Simulation summary

## monoclinic Zn3SeTe2 (No. 9), (010) slab, 18.8 Å thin film
HISS+SOC results
theoretical band gap: 2.48 eV

## hexagonal CoMoP2 (No. 194)
HSE results
theoretical band gap: 0.00 eV

## orthorhombic Ru2Si (No. 62), (010) slab, 4.0 Å thin film
r²SCAN results
theoretical band gap: 0.00 eV

## GeTaO3 (C2)
mBEEF results
theoretical band gap: 0.00 eV

## tetragonal Fe4Ni5 (No. 139), (100) slab, 15.0 Å thin film
HSE results
theoretical band gap: 0.00 eV

## orthorhombic LaPtPd4 (No. 65)
AM05 results
theoretical band gap: 0.00 eV

## Ti3TaIn2C2 (P3m1), (11-20) surface, 6.2 Å film
vdW-DF3-opt1 results
theoretical band gap: 0.00 eV

## Ti4Fe5Al (P4/mmm), (110) surface, 4.1 Å film
r²SCAN results
remark: doubtful
theoretical band gap: 0.00 eV